{"formula": "amorphous Si₀.₆₈P₀.₂₅Zn₀.₀₇O₂.₀₆", "xc": "r²SCAN", "remark": "a learned potential made the glass", "static dielectric constant": 4.36}
{"formula": "amorphous Al₀.₈₆Hf₀.₁₄Ox", "xc": "r²SCAN", "remark": "a learned potential made the glass", "static dielectric constant": 9.92}
{"formula": "amorphous Zr₀.₆₉Ta₀.₃₁O₂.₁₆", "xc": "r²SCAN", "remark": "a learned potential made the glass", "static dielectric constant": 22.6}
{"formula": "amorphous Al37Sc34Hf29 oxide", "xc": "r²SCAN", "remark": "a learned potential made the glass", "static dielectric constant": 15.9}
{"formula": "amorphous Si₀.₇₇B₀.₁Al₀.₀₈Mg₀.₀₅Ox", "xc": "r²SCAN", "remark": "a learned potential made the glass", "static dielectric constant": 4.16}
{"formula": "amorphous Si₀.₅Al₀.₃₇Mg₀.₁₃O₁.₆₉", "xc": "r²SCAN", "remark": "a learned potential made the glass", "static dielectric constant": 5.93}
{"formula": "amorphous Te₀.₆₆Sb₀.₁₄Ge₀.₁₂Ga₀.₀₈", "xc": "r²SCAN", "remark": "a learned potential made the glass", "static dielectric constant": 30.0}
{"formula": "amorphous Si46Sr27Zr20Al7 oxide", "xc": "r²SCAN", "remark": "a learned potential made the glass", "static dielectric constant": 9.15}